Computed values

| crystal | space group | case | functional | remark | result |
|---|---|---|---|---|---|
| gallium zinc oxide (amorphous, 1 Ga per 2 Zn) | - | O atom (bonded to 1 Ga and 2 Zn at 1.85 to 1.94 Å), sample 5, generated by quenching, no defect introduced | r2SCAN with semicore states | such values missed their lab check; a learned potential made the glass | quadrupole coupling C_Q of ¹⁷O 4.11 MHz |
| (101) surface of α-cristobalite SiO2 with a single-silanol density of 4.9 nm⁻² | - | Ga atom (in C2H6GaO3; bonded to O and C, and to 2 O of the surface) of the adsorbed product of the step O-GaMe2* + O3 → O-GaMe(OOOMe)* (earlier: GaMe3 binds at O-H and loses Me as CH4), at a coverage of 0.61/nm² | r2SCAN on r2SCAN+rVV10 geometries | the product may have lower forms | Bader charge of Ga (ground state) 1.68 e; Bader charge of Ga (with the core hole, counting its charge) 2.04 e; adsorbate's gain of Bader electrons with the core hole (which overstates the charge transfer) 0.24 |
| amorphous In-Ga oxide (In:Ga = 3:1) | - | O atom (bonded to 3 In and 1 Ga; 2.44 Å from the defect) at an O vacancy holding two H (charge 0; as two H on metals; the missing O was bonded to 3 In and 1 Ga; nearest metals Ga at 2.1 Å, In at 2.2 Å, In at 2.2 Å, In at 2.3 Å and In at 3.6 Å) | LAK on r2SCAN geometries | such values missed their lab check; a learned potential made the glass | quadrupole coupling C_Q of ¹⁷O 1.99 MHz |
| the gas-phase reaction Hf(MeCp)2(CH3)2 + Si(OH)2(OSiH3)2 → Hf(OSi(OH)(OSiH3)2)(MeCp)2(CH3) + CH4 | - | second reactant: a molecular model of a geminal silanol; surface modeled: silica | PBE0-D3(BJ)//ωB97X-D3(BJ) | not checked against measurements | reaction enthalpy at 298 K -211.9 kJ/mol |
| Ga at the Σ13 (431)[-111] symmetric tilt grain boundary in bcc Mo | - | one solute atom per 1.01 nm² | DFT-PBEsol | the same calculation in r2SCAN missed its lab check | segregation energy from a substitutional site in bulk Mo (negative if bound) (most stable site) -0.39 eV |
| β-Ga2O3 | C2/m | C on O's site next to Ti on Ga's site, charge +1, on the O site with 3 Ga at 1.84 to 1.94 Å and the Ga site with 6 O at 1.94 to 2.07 Å | DFT-r2SCAN | - | Bader charge of Ga (one atom 3.2 Å from the defect's centre) 2.00 e; Bader charge of O (one atom 3.7 Å from the defect's centre) -1.30 e; Bader charge of O (one atom 3.8 Å from the defect's centre) -1.30 e; Bader charge of Ga (one atom 4.0 Å from the defect's centre) 1.98 e; Bader charge of O (one atom 4.5 Å from the defect's centre) -1.29 e; Bader charge of O (one atom 4.6 Å from the defect's centre) -1.29 e |
| reaction CO* → C* + O* on Al-terminated γ-TiAl(110) precovered with 13.9 N per nm² | - | lateral cell area: 1.37 nm² | rev-vdW-DF2 | not checked against measurements; the surface itself rearranges; the layer rearranges into a higher form than its reference, and a lower one may exist; the layer rearranges into a lower form than its reference; an adsorbed state may be short-lived; the layer has a lower arrangement that the search missed; may include a further rebuilding of the surface | reaction energy (each species adsorbed separately) -2.06 eV |
| monoclinic hafnium oxide | #14 | zirconium–copper defect pair (Zr_Hf–Cu_i), charge 0, spin 1/2, about C1 symmetry, nucleus: Hf with 7 O at 2.04 to 2.25 Å, 3.41 Å from the atom with the most spin | r2SCAN on HSE06 geometries | this charge is never the stable one | net spin on the atom (in its Voronoi cell) 0.012 electrons |
| a shorted capacitor of polar (Pca21) Hf0.5Zr0.5O2 (001) between W(110) electrodes | - | 8 cation planes thick, ordered alloy, bcc W strained to fit the film, abrupt single-domain model, polarization counted from cubic fluorite, with Ru in place of the metal of the electrode's first plane at its top interface, polarized toward the top interface | r2SCAN+rVV10 | not checked against measurements; an electrode reconstructed | shift of the top interface's electron barrier from the unmodified interface's 0.44 eV |
| 4H-silicon carbide | - | carbon–nitrogen defect pair (C_Si–N_C), 4H polytype, charge 0, Cs symmetry, local vibrational mode: the highest of 3, mostly of atoms other than the defect's C and N, in a phonon gap | HSE06 at r2SCAN's lattice | its lab check passed, but had no case like this | harmonic wavenumber 722 cm-1 |
| pristine copper (111) surface | - | one impact of a neutral 25 eV Ne atom, target at 0 K, bombarded at normal incidence, line of incidence 0.71 and 1.90 Å from two Cu atoms in the top surface plane, depth zero at the highest host atom, negative on the vacuum side | r2SCAN molecular dynamics | the pseudopotentials make the closest collision's repulsion too low; one trajectory, not a mean | gain in potential energy (at 533.2 fs) 3.72 eV |
| C (carbon) | #227 | Li interstitial at the 90° Shockley partial dislocation, Burgers vector 1/6⟨112⟩, line along ⟨110⟩, glide plane (111), core structure: glide set, with the double-period reconstruction, one defect per 10.1 Å of line | DFT-r2SCAN | this method missed its lab check in Si | binding energy to the dislocation (positive if they attract, Fermi level 0.01 eV above the valence band) 2.44 eV; binding energy to the dislocation (positive if they attract, Fermi level 3.88 eV above the valence band) 4.29 eV |
| glassy ZrSiO4 | - | reaction Si-O + H2 → Si-H + H-O of one molecule with one Si-O bond, one scissile bond (1.61 Å, chosen for a low TS), attacked Si center bound to 4 O, leaving-group O to 1 Si and 1 Zr at 126° to the scissile bond | r2SCAN+rVV10 | barely checked against measurements; a learned potential made the glass; other bonds change too; probably about 0.2 eV too low, to judge by coupled cluster on molecules; the search is unsure in glasses with a metal; the attacked bond doesn't fully break | transition-state energy (relative to the free gas and the empty glass) 1.34 eV; activation barrier (from the molecule's lowest state beside the bond) 1.36 eV |
| amorphous In-Ga-Zn oxide (In:Ga:Zn = 3:2:1) | - | Ga atom (bonded to 4 O at 1.78 to 1.87 Å), defect-free, quenched sample 8 | LAK on r2SCAN geometries | such values missed their lab check; a learned potential made the glass | quadrupole coupling C_Q of ⁷¹Ga -15.2 MHz |
| amorphous multicomponent oxide with In, Ga and Zn cations in a mole ratio of 5:1:6 | - | In atom (bonded to 4 O; to 5 O without the defect; 3.27 Å from the defect) at an O vacancy holding one H (charge +1; as H on metal; the missing O was bonded to 3 In; nearest metals In at 2.1 Å, In at 2.3 Å, In at 2.5 Å, Zn at 3.4 Å and In at 3.5 Å) | LAK on r2SCAN geometries | such values missed their lab check, which had only other elements; a learned potential made the glass | quadrupole coupling C_Q of ¹¹⁵In -381 MHz |
| pristine (111) facet of Ag | - | ordered monolayer of the phosphonic acid C8H19O3P (R-PO(OH)2 → RPO3* + H2, R = octyl), packing density 4.63 molecules/nm², 1 per supercell | BEEF-vdW on rev-vdW-DF2 geometries | not checked against measurements | reaction energy per molecule (from the uncoated surface and the gas, negative if favourable) 0.36 eV; work function of the uncoated surface 4.65 eV |
| a single Mn adatom on monolayer MoS2 under 3% of biaxial tension | - | - | transition-state theory on rev-vdW-DF2 with r2SCAN+rVV10's prefactor | the same calculation in r2SCAN+rVV10 missed its lab check on barriers; assumes that the spin changes freely along the path; functionals disagree on its spin | rate per path of hopping in the easiest direction (25 °C) 220 s⁻¹; rate per path of hopping in the easiest direction (100 °C) 24000 s⁻¹; rate per path of hopping in the easiest direction (250 °C) 4.9e+06 s⁻¹; rate per path of hopping in the easiest direction (400 °C) 9.5e+07 s⁻¹ |
| wurtzite AlN | P63mc | Ge on Al's site next to Zn on Al's site, charge +1, spin 1/2, about C1 symmetry, nucleus: N with 3 Al at 1.90 Å and 1 Zn at 2.22 Å, with the most spin | PBEsol on HSE06 geometries | - | isotropic ¹⁴N hyperfine coupling a 10.6 MHz; axial ¹⁴N hyperfine coupling b (A∥ = a + 2b) 18.9 MHz; quadrupole coupling eQVzz/h of ¹⁴N 3.66 MHz; net spin on the atom (in its Voronoi cell) 0.399 electrons |
| elementary step TiI2* → TiI* + I* at the Si/Ti-terminated (0001) surface of Ti5Si3 | - | - | RPBE//rev-vdW-DF2 | this method puts whole depositions too far uphill; the program warned about an electronic state | reaction energy (each species adsorbed separately) -0.43 eV |
| indium zinc oxide (amorphous, 2 In per 1 Zn) | - | O atom (bonded to 3 In and 1 Zn; 3.35 Å from the defect) at an O vacancy (charge +2; the missing O was bonded to 2 In and 1 Zn; nearest metals In at 2.4 Å, Zn at 2.6 Å, In at 2.8 Å, In at 3.0 Å and In at 3.1 Å) | LAK on r2SCAN geometries | such values missed their lab check; a learned potential made the glass; the sign means little, as η is near 1 | quadrupole coupling C_Q of ¹⁷O 3.38 MHz |
| C interstitial near the 4H-SiC(11-20)/nitrided SiO2 interface | - | 0.9 Å deep in the 4H-SiC at interface 2, +2 charge state bonded to 1 C + 2 Si, -2 charge state bonded to 4 Si | DFT-HSE06 | one site in one model; the defect moves or rebonds away from this site; not converged with the cell's size; this method missed its lab check | effective correlation energy U (charge 0) 1.38 eV; effective correlation energy U (charge -1) -0.56 eV |
| amorphous In-Zn oxide (In:Zn = 1:5) | - | O atom (bonded to 4 Zn; 3.19 Å from the defect) at interstitial H (charge +1; as a hydroxyl; nearest metals Zn at 2.3 Å, Zn at 2.4 Å, Zn at 2.8 Å, Zn at 2.8 Å and Zn at 2.8 Å) | LAK on r2SCAN geometries | such values missed their lab check; a learned potential made the glass | quadrupole coupling C_Q of ¹⁷O 2.06 MHz |
| HfZrO4 | Pc | W on Hf's site, polar orthorhombic phase, Hf and Zr in alternate (001) planes, charge -1, spin 3/2, about C1 symmetry, nucleus: O with 2 Zr at 2.11 to 2.24 Å, 1 W at 2.21 Å and 1 Hf at 2.24 Å, 2.21 Å from the atom with the most spin | DFT-HSE06 | - | principal ¹⁷O hyperfine value (smallest in size) -1.02 MHz; principal ¹⁷O hyperfine value (middle in size) -4.50 MHz; principal ¹⁷O hyperfine value (largest in size) -6.13 MHz; core-polarization part of the isotropic ¹⁷O hyperfine coupling 1.03 MHz |
| amorphous In-Ga-Zn oxide (In:Ga:Zn = 5:1:3) | - | O atom (bonded to 2 In and 2 Zn; 3.05 Å from the defect) at an O vacancy holding two H (charge +2; as one H on metal and a hydroxyl; the missing O was bonded to 2 In and 2 Zn; nearest metals In at 1.9 Å, Zn at 2.1 Å, Zn at 2.2 Å, In at 2.6 Å and Zn at 3.7 Å) | DFT-r2SCAN | such values missed their lab check; a learned potential made the glass | quadrupole coupling C_Q of ¹⁷O 2.74 MHz; field-gradient asymmetry η 0.43 |
| InGaZnO4 (IGZO) | #10 | silicon–vacancy defect pair (Si_Ga–V_Ga), ordered cations, spin moment of 1 μB in the -1 charge state and 0 μB in the -2 charge state, with the -1 state in a metastable geometry | DD-r2SCAN | one charge is never the lowest (negative U) | transition level above valence band (-1/-2) 2.02 eV; transition level below conduction band (-1/-2) 2.06 eV |
| cyclo[CH(O)CHCHCHCHCH]* → cyclo[CCHCH(O)CHCHCH]* + H* on W(110) | - | - | r2SCAN+rVV10//rev-vdW-DF2 | not checked against measurements | reaction energy (each species adsorbed separately) -0.65 eV |
| monoclinic (P21/c) HfO2 with Ti on 6.25% of the cation sites | - | clamped to the polar phase's (001) plane at 0% biaxial strain, in its own lowest orientation, one quasi-random Hf30Ti2O64 cell | r2SCAN+rVV10 | not checked against measurements | energy relative to the polar Pca21 film -42.0 meV per formula unit |
| aqueous reaction C2H8O2Si2 (SMILES C[Si]1(C)O[SiH2]O1) + HF → SiF(CH3)2(OSiH2OH) | - | un-ionized molecules at 1 M in pure water, without explicit solvation | PBE0-D3(BJ)/SMD//B3LYP-D4 | checked against only a few measurements; the continuum hydrates HF too weakly | Gibbs energy of reaction at 25 °C -115.9 kJ/mol |
| gaseous Rh(NH2)F5 | - | - | r2SCAN-D4//ωB97X-D3(BJ) | spin-contaminated | energy of the quartet relative to the doublet 7.1 kJ/mol |
| zircon-type hafnium silicate | - | lanthanum–lanthanum defect pair (La_Hf–La_Hf), charge 0, spin 1, about C1 symmetry, nucleus: La with 8 O at 2.27 to 2.52 Å, part of the defect, 6.05 Å from the atom with the most spin | DD-PBE0 on HSE06 geometries | the defect's images may have set the spin's place | net spin on the atom (in its Voronoi cell) 0.014 electrons |
| Ru(10-10) with adsorbed MoO2Cl2 and no other surface species or termination layer | - | molecular adsorption, coverage 1.09 nm⁻² | r2SCAN+rVV10 | this method missed its lab check; at best metastable, as a reacted form is lower in r2SCAN+rVV10 | adsorption energy (negative if bound) -4.95 eV |
| indium gallium oxide (amorphous, 1 In per 1 Ga) | - | In atom (bonded to 5 O; 3.76 Å from the defect) at an O vacancy (charge 0; the missing O was bonded to 2 In and 1 Ga; nearest metals Ga at 1.6 Å, In at 2.0 Å, In at 2.3 Å, In at 3.6 Å and In at 3.7 Å) | HSE06 on r2SCAN geometries | such values missed their lab check, which had only other elements; a learned potential made the glass; the sign means little, as η is near 1 | quadrupole coupling C_Q of ¹¹⁵In 155 MHz |